Calculations on Sc₃Hf₂N₄ [C2/m, No. 12] with PBEsol yield a density of states within about 0.4 eV of the Fermi level of 0.332 states/eV per atom. Calculations on V₄Au₂CN [P3̄m1, No. 164] with r²SCAN yield a density of states within about 0.4 eV of the Fermi level of 0.656 states/eV per atom. Calculations on Sc₄GeS₃(100) [I4/mmm, No. 139] (13.1 Å film) with PBEsol yield a density of states within about 0.2 eV of the Fermi level of 0.398 states/eV per atom. Calculations on NbWB(100) [Cmcm, No. 63] (9.7 Å film) with BEEF-vdW yield a work function of 4.38 eV.